{"compound": "Si(110), with one H on each top Si atom", "system": "reaction MoCl5 → MoCl5* (in which the surface's Si-Si bond parts), 1.25 nm² cell", "method": "r2SCAN+rVV10", "Cl–Si bond length of the newly formed bond in the product [Å]": 2.16}
{"compound": "TiN(111), with a full layer of O in the places of the next N, and H on one O in three, carrying the product of O-H* + MoCp2H2 → O-MoH(C5H5)2* + H2", "system": "reaction MoH(C5H5)2* + H2 → MoH2(C5H5)2* + H* (with that H on an atom that held the fragment), cell footprint 0.93 nm²", "method": "r2SCAN+rVV10", "remark": "not checked against measurements; a product has no bond to the surface, and might desorb; other bonds change too; the precursor's own reaction is doubtful; the reference surface relaxed to a lower form", "ΔE_rxn (separated reactants → adsorbed products, surface annealed) [eV]": -1.77}
{"compound": "pristine cubic TaN(100), distorted", "system": "reaction MoO2Br2 → MoO2Br* + Br*, 1.54 nm² supercell, gas pressure 10 Pa", "method": "transition-state theory on rev-vdW-DF2//r2SCAN+rVV10", "remark": "this method missed its lab check on sticking probabilities; a structure isn't fully relaxed; its electronic state is in doubt; other bonds change too; the ideal slab's distortion is peculiar to this cell", "E_a(from adsorbed state, 250 °C) in the Arrhenius rate law [eV]": 0.48, "log10 of the forward rate constant from the adsorbed state (s⁻¹) at 250 °C": 8.2, "log10 of the backward rate constant (s⁻¹) at 250 °C": 11.0, "log₁₀ of the forward reaction rate per surface site (s⁻¹) at 250 °C, back reaction ignored": 4.1}
{"compound": "amorphous SiO2 with 4.1 OH per nm²", "system": "tetrakis(dimethylamido)hafnium adsorbed on a full inhibitor layer of octylphosphonic acid (bound by OctPO3H2 + OH* → PC8H18O3* + H2O; 4.1 per nm²), 1.45 nm² cell, gas at 10 Pa", "method": "transition-state theory on HSE06-D3(BJ)//r2SCAN+rVV10", "remark": "not checked against measurements; one patch of a glass that a learned potential made; the slab has a lower form; with estimated vibrations", "log10(θ) at adsorption-desorption equilibrium for the intact molecule, 250 °C, reactions ignored": -9.0}
{"compound": "amorphous HfO₂ surface bearing 6.7 OH groups per nm²", "system": "reaction [C2H5O]* + Hf(NEtMe)4 → NEtMe* + [C2H5O]Hf(NEtMe)3 (Hf(NEtMe)4 = tetrakis(ethylmethylamido)hafnium) at a full inhibitor layer of ethanol (bound by EtOH + OH* → C2H5O* + H2O; 5.9 per nm²), 1.19 nm² supercell, gas pressure 10 Pa", "method": "transition-state theory on ωB97M-V//r2SCAN+rVV10", "remark": "not checked against measurements; crowded by its periodic images; from a constrained structure, not a true saddle; one patch of a glass that a learned potential made; with estimated vibrations", "E_a(from adsorbed state, 250 °C) in the Arrhenius rate law [eV]": 2.64, "log10 of the forward rate constant from the adsorbed state (s⁻¹) at 250 °C": -16.1}
{"compound": "bare (100)-oriented Ge surface reconstructed into a p(2×2) pattern of tilted dimers", "system": "reaction Si3H8 → SiH2(SiH3)* + SiH3*, cell footprint 1.28 nm²", "method": "r2SCAN+rVV10", "length of the new Si-Ge bond in the product (shorter of two) [Å]": 2.37, "length of the new Si-Ge bond in the product (longer of two) [Å]": 2.40}
{"compound": "bare W(110)", "system": "reaction [C3H5O]* + Hf(NMe2)4 → NMe2* + [C3H5O]Hf(NMe2)3* (Hf(NMe2)4 = tetrakis(dimethylamido)hafnium) at a full inhibitor layer of acetone (bound by acetone → C3H5O* + ½ H2; 4.7 per nm²), less one molecule per cell,, 1.48 nm² cell", "method": "optB88-vdW//r2SCAN+rVV10", "remark": "not checked against measurements; an unconfirmed saddle", "transition-state energy referenced to the reactants at infinite separation [eV]": 0.67, "E_a from the adsorbed state [eV]": 1.77}
{"compound": "amorphous Si₂N₂O slab bearing NH₂ (1.7 nm⁻²), OH (3.4 nm⁻²) and NH (3.4 nm⁻²)", "system": "reaction O-H* + Hf(NMe2)4 → O-Hf(NMe2)3* + HNMe2 (Hf(NMe2)4 = tetrakis(dimethylamido)hafnium) at a full inhibitor layer of (dimethylamino)trimethylsilane (bound by SiMe3(NMe2) + H* → SiC3H9* + C2H7N; 2.5 per nm²), 1.18 nm² supercell, gas pressure 10 Pa", "method": "transition-state theory on HSE06-D3(BJ)//r2SCAN+rVV10", "remark": "not checked against measurements; from a constrained structure, not a true saddle; its edge-sharing tetrahedra may be unusually reactive; one patch of a glass that a learned potential made; the final products' energy is unknown; the slab has a lower form; with estimated vibrations", "log10 of the net turnover frequency in s⁻¹ at 150 °C, neglecting competing reactions": -52.6, "log10 of the net turnover frequency in s⁻¹ at 250 °C, neglecting competing reactions": -44.3, "log10 of the net turnover frequency in s⁻¹ at 350 °C, neglecting competing reactions": -38.7}
{"compound": "amorphous Al2O3 with 7.2 OH per nm², carrying the product of O-H* + Ru(acac)2(CO)2 → O-Ru(acac)(CO)2* + Hacac", "system": "H2 adsorbed, cell footprint 2.22 nm²", "method": "transition-state theory on ωB97M-V//r2SCAN+rVV10", "remark": "not checked against measurements; one patch of a glass that a learned potential made; the slab has a lower form", "Arrhenius activation energy E_a,des for desorption of the intact molecule, T = 250 °C [eV]": 0.79, "log10 k_des (k_des in s⁻¹) for desorption of the intact molecule at 150 °C": 6.0, "log10 k_des (k_des in s⁻¹) for desorption of the intact molecule at 250 °C": 7.8, "log10 k_des (k_des in s⁻¹) for desorption of the intact molecule at 350 °C": 9.0, "log10 k_des (k_des in s⁻¹) for desorption of the intact molecule at 450 °C": 9.9}
{"compound": "bare Cu(111)", "system": "bis(ethylcyclopentadienyl)ruthenium adsorbed on a full inhibitor layer of butanoic acid (bound by nPrCOOH → C4H7O2* + ½ H2; 6.1 per nm²), less one molecule per cell,, 1.48 nm² cell", "method": "transition-state theory on r2SCAN+rVV10", "remark": "not checked against measurements; the inhibitors move aside, over an unknown barrier; with estimated vibrations", "log10 k_des (k_des in s⁻¹) for desorption of the intact molecule at 150 °C": 12.0}
{"compound": "hydroxylated monoclinic ZrO₂(1̄11) (4.5 bridging OH per nm²) bearing the product of O-H* + MoO₂Br₂ → O-MoO₂Br* + HBr", "system": "H2 adsorbed, 1.33 nm² supercell, gas pressure 10 Pa", "method": "transition-state theory on rev-vdW-DF2//r2SCAN+rVV10", "remark": "not checked against measurements", "log10(θ) at adsorption-desorption equilibrium for the intact molecule, 250 °C, reactions ignored": -8.2}
{"compound": "bare Ru(0001)", "system": "reaction Ru(tmm)(CO)3 → Ru(tmm)(CO)2* + CO* (Ru(tmm)(CO)3 = tricarbonyl(trimethylenemethane)ruthenium) at a full inhibitor layer of 1,3-diisopropylimidazol-2-ylidene (bound by IiPr → C9H15N2* + ½ H2; 1.9 per nm²), 1.57 nm² cell, gas at 10 Pa", "method": "transition-state theory on r2SCAN+rVV10", "remark": "not checked against measurements; a higher saddle may lie on the way; a spectator ligand has slipped on or left its metal; from a constrained structure, not a true saddle; the inhibitors move aside, over an unknown barrier; the product can fall back, so it assumes a further step that takes 1 s; with estimated vibrations", "log10 of the net turnover frequency in s⁻¹ at 150 °C, neglecting competing reactions": -13.9, "log10 of the net turnover frequency in s⁻¹ at 250 °C, neglecting competing reactions": -12.3, "log10 of the net turnover frequency in s⁻¹ at 350 °C, neglecting competing reactions": -12.5}
{"compound": "wurtzite CoO(0001) with 5.7 bridging OH per nm² (a model of cobalt's native oxide)", "system": "reaction C4H9O3P* + H* + H2O → BuPO3H2 + OH* at a full inhibitor layer of butylphosphonic acid (bound by BuPO3H2 → PC4H10O3* + H*; 2.8 per nm²), 1.40 nm² cell", "method": "optB88-vdW//r2SCAN+rVV10", "remark": "r2SCAN+rVV10 missed its lab check on layers' densities and losses; other bonds change too; this method nearly closes the oxide's gap", "overall reaction energy, separated reactants to separated products [eV]": 1.79}
{"compound": "amorphous-like RuO₂ layer on Ru(0001) with 3.8 surface OH per nm² (modelling Ru's native oxide)", "system": "reaction Ru(tmm)(CO)3 → Ru(tmm)(CO)2* + CO (Ru(tmm)(CO)3 = tricarbonyl(trimethylenemethane)ruthenium) at a full inhibitor layer of acetylacetone (enol) (bound by Hacac + OH* → C5H7O2* + H2O; 2.5 per nm²), cell footprint 1.57 nm²", "method": "rev-vdW-DF2//r2SCAN+rVV10", "remark": "not checked against measurements; its electronic state is in doubt; one patch of a glass that a learned potential made", "overall reaction energy, separated reactants to separated products [eV]": 0.20}
{"compound": "amorphous TiO₂ surface bearing 4.1 OH groups per nm²", "system": "reaction O-H* + TiCl4 → O-TiCl3* + HCl at a full inhibitor layer of acetylacetone (enol) (bound by Hacac + OH* → C5H7O2* + H2O; 2.0 per nm²), less one molecule per cell,, cell footprint 1.46 nm²", "method": "r2SCAN+rVV10", "remark": "one patch of a glass that a learned potential made", "H–Cl distance of the forming or breaking bond in the activated complex [Å]": 1.49, "Ti–O distance of the forming or breaking bond in the activated complex [Å]": 1.81, "smallest of 3 reacting O–H interatomic distances at the saddle point [Å]": 0.99, "TS O–H distance (reacting, longest of 3) [Å]": 1.75, "Ti–Cl distance of the forming or breaking bond in the activated complex [Å]": 2.83}
{"compound": "hydroxylated rutile SnO2(110), with 4.7 terminal OH and 4.7 bridging OH per nm²", "system": "reaction O-H* + RuO4 → O-RuO3(OH)*, 1.29 nm² cell, gas at 10 Pa", "method": "transition-state theory on optB88-vdW//r2SCAN+rVV10", "remark": "r2SCAN+rVV10 missed its lab check on sticking probabilities; includes a surface proton's move; sensitive to the slab's thickness; the product is barely a minimum", "log10 of the backward rate constant (s⁻¹) at 250 °C": 12.6}
{"compound": "bare WC(0001), ending in W", "system": "HfCl4 adsorbed on a full inhibitor layer of (dimethylamino)trimethylsilane (bound by SiMe3(NMe2) → SiC4H12N* + CH3*; 1.1 per nm²), 0.88 nm² cell, gas at 10 Pa", "method": "transition-state theory on optB88-vdW//r2SCAN+rVV10", "remark": "not checked against measurements; with estimated vibrations", "log10(θ) at adsorption-desorption equilibrium for the intact molecule, 250 °C, reactions ignored": 0.0}
{"compound": "AlN(0001), with NH2 on three in four of the top Al atoms and NH3 on the rest, carrying the product of N-H* + Ru(dmpd)2 → N-Ru(dmpd)* + Hdmpd", "system": "reaction Ru(dmpd)* + H2 → RuH* + Hdmpd, cell footprint 1.00 nm²", "method": "rev-vdW-DF2//r2SCAN+rVV10", "remark": "not checked against measurements; the polar slab has an unscreened field; the precursor's own reaction is doubtful; the reference surface relaxed to a lower form", "reaction energy before product desorption, relative to the separated reactants [eV]": 0.50}
{"compound": "Mo(110), with half a layer of O in threefold hollows (2×1)", "system": "HfCl4 adsorbed on a full inhibitor layer of aniline (bound by aniline → C6H6N* + ½ H2; 3.9 per nm²), 1.82 nm² cell", "method": "optB88-vdW//r2SCAN+rVV10", "remark": "not checked against measurements", "molecular ΔE_ads (negative for binding) [eV]": -0.64}
{"compound": "hydroxylated (0001) surface of wurtzite ZnO with 5.6 bridging OH groups per nm²", "system": "reaction O-H* + Ru(EtCp)2 → O-Ru(EtCp)* + EtCpH (Ru(EtCp)2 = bis(ethylcyclopentadienyl)ruthenium) at a full inhibitor layer of butanethiol (bound by BuSH + OH* → C4H9S* + H2O; 5.5 per nm²), less one molecule per cell,, 1.44 nm² supercell, gas pressure 10 Pa", "method": "transition-state theory on HSE06-D3(BJ)//r2SCAN+rVV10", "remark": "not checked against measurements; from a constrained structure, not a true saddle; the polar slab has an unscreened field; with estimated vibrations", "E_a(from adsorbed state, 250 °C) in the Arrhenius rate law [eV]": 4.72, "log10 of the forward rate constant from the adsorbed state (s⁻¹) at 250 °C": -32.6, "base-10 logarithm of the reactive sticking coefficient, 250 °C": -46.5}
{"compound": "adsorbate-free (010) face of NiSi (Miller indices referred to the Pnma cell with b shortest)", "system": "tetrakis(dimethylamido)hafnium adsorbed on a full inhibitor layer of aniline (bound by aniline → C6H6N* + H*; 2.7 per nm²), cell footprint 1.13 nm²", "method": "transition-state theory on rev-vdW-DF2//r2SCAN+rVV10", "remark": "not checked against measurements; the slab has a lower form; with estimated vibrations", "Arrhenius activation energy E_a,des for desorption of the intact molecule, T = 250 °C [eV]": 0.82, "log10 k_des (k_des in s⁻¹) for desorption of the intact molecule at 150 °C": 9.3, "log10 k_des (k_des in s⁻¹) for desorption of the intact molecule at 250 °C": 11.2, "log10 k_des (k_des in s⁻¹) for desorption of the intact molecule at 350 °C": 12.5}
{"compound": "Si₀.₅Ge₀.₅(100) whose mixed Si-Ge dimers bear OH on Si and H on Ge, on alternating sides of the row", "system": "HfCl4 adsorbed on a full inhibitor layer of (dimethylamino)trimethylsilane (bound by SiMe3(NMe2) + H* → SiC3H9* + C2H7N; 3.3 per nm²), less one molecule per cell,, 1.22 nm² supercell, gas pressure 10 Pa", "method": "transition-state theory on r2SCAN+rVV10", "remark": "not checked against measurements; one random arrangement of the alloy; with estimated vibrations", "log10(θ) at adsorption-desorption equilibrium for the intact molecule, 250 °C, reactions ignored": -3.2}
{"compound": "fully OH-covered 4H-SiC(0001) with one OH on each top Si site", "system": "bis(ethylbenzene)molybdenum adsorbed, cell footprint 0.98 nm²", "method": "r2SCAN+rVV10", "remark": "not checked against measurements; an electron probably moves on adsorption; on the hexagonally stacked one of this polytype's two terraces", "molecular ΔE_ads (negative for binding) [eV]": -0.91}